clean anatase-TiO2(101) slab, O atom (bonded to C and Si, and to Ti of the surface) of intact adsorbed SiMe3(OMe), θ = 0.86 nm⁻² by r²SCAN ΔSCF on r²SCAN+rVV10 geometries (remark: not checked against measurements) => core-level O 1s binding-energy shift (relative to O bonded to C and Si in gaseous SiMe3(OMe)) 0.55 eV, initial-state part of the O 1s shift (relative to O bonded to C and Si in gaseous SiMe3(OMe)) 2.11 eV, final-state (screening) part of the O 1s shift (relative to O bonded to C and Si in gaseous SiMe3(OMe)) -1.56 eV
monoclinic zirconium oxide (space group P2_1/c), Ba-for-Zr substitution, charge -1, spin 1/2, about C1 symmetry, nucleus: O with 3 Zr at 2.06 to 2.14 Å, 2.7 Å from the atom with the most spin by HSE06 (remark: this charge is never the stable one) => atomic p spin population ρp (PAW sphere) 0.017 electrons
bare (-111) surface of monoclinic HfO2, Cl atom (in Cl3Zr; bonded to Zr) of the adsorbed product of the step ZrCl4 → ZrCl3* + Cl*, θ = 0.76 nm⁻² by PBEsol ΔSCF on r²SCAN+rVV10 geometries (remark: its lab check passed, but had no case like this; the product may have lower forms) => Cl 2p3/2 BE (vs. E_vac of the adsorbate-free surface, one-point calibration to experiment) 203.96 eV
third transition state in the aqueous cleavage of the Ge-N bond of GeF3-NH2 (a cluster model of the oxidised surface of a nitride of Ge) by H2O2 (keeping its O-O bond), 3 further explicit waters, etchant at 1 mol/L, associative path; at this point: H transfer by B3LYP-D4/C-PCM => germanium–nitrogen separation along the bond to the leaving group 1.869 Å, imaginary frequency magnitude 482 1/cm
Sb-site-doped GaSb (F-43m) with 2.7×10²⁰ Te atoms per cm³ (1.56% of that sublattice), periodically repeated neutral impurity, at the pure host's r2SCAN+rVV10 lattice constants, SOC not included by r2SCAN (remark: not checked against measurements; the sampled k-points may miss some valleys) => height of the Fermi level above the conduction band bottom 0.445 eV
a-InGaO (In:Ga = 1:5), Ga atom (neighbours O at 1.85, 1.85 and 1.85 Å; H at 1.59 Å; nearest metal Ga at 2.96 Å; 1.59 Å from the defect) at interstitial H (charge -1; as H on metal; nearest metals Ga at 1.6 Å, In at 2.3 Å, Ga at 3.0 Å, In at 3.1 Å and Ga at 3.2 Å) by HSE06 on r²SCAN geometries (remark: such values missed their lab check; a learned potential made the glass; usually not the lowest form at this charge) => ⁷¹Ga QCC (C_Q) -7.5 MHz, asymmetry ηQ of the quadrupole coupling tensor 0.73
the aqueous half-reaction [VO2F2]⁻ + H2O + e⁻ ⇌ [VOF2(OH)2]²⁻ by r²SCAN-D4/SMD//B3LYP-D4 with 12 explicit outer waters (remark: the method's mean absolute error on like measurements is 0.30 V) => standard electrode potential relative to the standard hydrogen electrode (SHE) -0.02 V
boron monoarsenide (space group F-43m), under (001)[110] shear, all other stress components relaxed by r2SCAN => shear-induced dilatation at 21% shear strain 2.7 %, shear-induced dilatation at 24.5% shear strain 4.1 %, shear-induced dilatation at 26.2% shear strain 5.0 %, shear-induced dilatation at 26.7% shear strain 5.4 %, shear-induced dilatation at 27.1% shear strain 5.7 %, shear-induced dilatation at 27.6% shear strain 6.1 %
ZB AlN containing 4.17% magnesium and 4.17% germanium (cation basis), σ = 0, single SQS configuration, Al44Mg2Ge2N48 by HSE06 on r²SCAN+rVV10 geometries (remark: this method missed its lab check) => calculated energy gap (counting any defect levels) 3.58 eV
SiO2 on Si0.5Ge0.5(001) strained to Si, Si dangling bond (backed by two Si and one Ge, a centre of the Pb family) with added OH near the interface, 0.9 Å into the Si0.5Ge0.5 from interface 1 by r2SCAN (remark: one site in one model; this method missed its lab check) => d(O-H), q = 0 0.962 Å, harmonic O-H stretching-mode wavenumber (q = 0) 3808 1/cm, anharmonic O–H stretching frequency, charge state 0 3636 1/cm, harmonic ω(O-D) at charge state 0 2772 1/cm, anharmonic O–D stretching-mode wavenumber (q = 0) 2681 1/cm
amorphous In-Ga-Zn oxide (In:Ga:Zn = 10:1:1), In atom (bonded to 6 O at 2.10 to 2.36 Å), defect-free, quenched sample 6 by r²SCAN with semicore states (remark: such values missed their lab check, which had only other elements; a learned potential made the glass) => ¹¹⁵In NMR quadrupolar coupling parameter C_Q 187 MHz
Cu2Al3 (space group P-3m1), unsupported Ø 1.22 nm nanowire with [0001] axial orientation, made, 40 atoms per unit cell, composition Al24Cu16 by r2SCAN => DOS at EF 0.487 states/(eV atom)
a-In–Ga–Zn–O with cation ratio In:Ga:Zn = 5:1:6, Zn atom (bonded to 5 O; to 6 O without the defect; 2.96 Å from the defect) at an O vacancy with one H 3.3 Å away (charge -1; as H on metal; the missing O was bonded to 2 In and 2 Zn; the metals nearest to the vacant site are In at 1.6 Å, Zn at 1.8 Å, Zn at 2.0 Å, Zn at 2.3 Å and Zn at 3.6 Å) by LAK on r²SCAN geometries (remark: such values missed their lab check; a learned potential made the glass; it may ionize in a larger cell; metals trap two of the electrons, and in HSE06 such forms are almost never as stable as charge +1) => ⁶⁷Zn quadrupole coupling constant (C_Q) 24.3 MHz
clean bixbyite In2O3(111) surface, surface In atom (bonded to 5 O, and to F of the adsorbate; 0.9 Å below the adsorbate-free surface's top heavy atom) beside reacted WF6 (split into F5W (on In and O) and F (on In)), θ = 0.56 nm⁻² by HSE06 ΔSCF on r²SCAN+rVV10 geometries (remark: its lab check passed, but had no case like this; its calibration, in a metal, may not carry over; other products may be lower) => In 3d5/2 BE (vs. E_vac of the adsorbate-free surface, one-point calibration to experiment) 449.27 eV
t-Hf0.5Zr0.5O2 (110) slab in vacuum (P42/nmc, 6 cation layers), 3.6 × 3.6 × 5.2 Å cell setting, Hf/Zr ordered in alternate layers, 2 excess O bound as peroxide per 26 Å² of each surface by LDA on r²SCAN+rVV10 geometries (remark: not checked against measurements; it may have no barrier to the lower form; only metastable) => surface energy γ (mean of both faces, relative to the crystal and free O2 at 0 K) 1.54 J/m2, energy measured from the monoclinic (P21/c) bulk and a reservoir of free O2 at 0 K 503.8 meV per cation
cubic boron nitride, antisite B on the N sublattice, total magnetic moment 0 μB for q = +4 and 1 μB for q = +3 by r2SCAN (remark: one charge is never the lowest (negative U); an unsure charge correction; this method missed its lab check) => (4+/3+) charge transition level above the VBM 0.06 eV, (4+/3+) charge transition level below the CBM 4.94 eV